With DFT-r2SCAN, we obtain for Mg2Pd21P6 (space group No. 225) an unscreened Drude ħω_p of 2.62 eV, an energy of the lowest plasmon mode of 16.93 eV, a localised surface plasmon Q factor (−ε1/ε2) for 633 nm light of 0.32, an αs (opaque sample) of 41 %, a luminous transmittance of a 10 nm thick film of 28 % and an avg. Im ε_inter for λ from 800 to 2500 nm of 43.